Within SevenNet-0 (machine-learned potential), LaY4Ag (P4/mmm) is found to have a Voigt–Reuss–Hill shear modulus of 6.97 GPa, a polycrystalline Young's modulus (Hill) of 19.83 GPa, an elastic stiffness c11 of 56.30 GPa, an elastic stiffness c12 of 39.97 GPa, an elastic stiffness c13 of 35.38 GPa and an elastic stiffness c33 of 51.23 GPa.
Within PET-MAD-S 1.6 (machine-learned potential), BaPtZn (P-6m2) is found to have a Voigt–Reuss–Hill shear modulus of 20.79 GPa, a polycrystalline Young's modulus (Hill) of 55.47 GPa, an elastic stiffness c11 of 99.31 GPa, an elastic stiffness c12 of 58.46 GPa, an elastic stiffness c13 of 34.98 GPa and an elastic stiffness c33 of 66.58 GPa.
Within MACE-MPA-0 (machine-learned potential), rhombohedral HfMgO6Sc2 (#146) is found to have a Voigt–Reuss–Hill shear modulus of 78.30 GPa, a polycrystalline Young's modulus (Hill) of 200.8 GPa, an elastic stiffness c11 of 280.5 GPa, an elastic stiffness c12 of 123.9 GPa, an elastic stiffness c13 of 90.08 GPa and an elastic stiffness c33 of 227.4 GPa.
Within DFT-PBEsol, tetragonal BeMg3N2O (#123) is found to have a Voigt–Reuss–Hill shear modulus of 71.78 GPa, a polycrystalline Young's modulus (Hill) of 182.1 GPa, an elastic stiffness c11 of 284.8 GPa, an elastic stiffness c12 of 26.70 GPa and an elastic stiffness c13 of 60.21 GPa.
Within PET-MAD-S 1.6 (machine-learned potential), trigonal HfLaO6Sb (#149) is found to have a Voigt–Reuss–Hill shear modulus of 55.61 GPa, a polycrystalline Young's modulus (Hill) of 146.5 GPa, an elastic stiffness c11 of 257.0 GPa, an elastic stiffness c12 of 129.4 GPa, an elastic stiffness c13 of 90.43 GPa and an elastic stiffness c33 of 142.9 GPa.
trigonal BaF6LiZn (#149) was studied in DFT-PBEsol, where its Voigt–Reuss–Hill shear modulus equals 18.11 GPa, its polycrystalline Young's modulus (Hill) equals 48.60 GPa, its elastic stiffness c11 equals 71.86 GPa, its elastic stiffness c12 equals 40.22 GPa, its elastic stiffness c13 equals 39.38 GPa and its elastic stiffness c33 equals 79.14 GPa.
rhombohedral AuInO2 (#166) was studied in SevenNet-0 (machine-learned potential), where its Voigt–Reuss–Hill shear modulus equals 19.89 GPa, its polycrystalline Young's modulus (Hill) equals 56.19 GPa, its elastic stiffness c11 equals 137.1 GPa, its elastic stiffness c12 equals 72.48 GPa, its elastic stiffness c13 equals 85.73 GPa and its elastic stiffness c33 equals 240.5 GPa.
Within PET-OMat-S (machine-learned potential), tetragonal Cu2Ge4TaTi (#99) is found to have a Voigt–Reuss–Hill shear modulus of 54.82 GPa, a polycrystalline Young's modulus (Hill) of 143.8 GPa, an elastic stiffness c11 of 170.7 GPa, an elastic stiffness c12 of 121.6 GPa, an elastic stiffness c13 of 99.93 GPa and an elastic stiffness c33 of 165.1 GPa.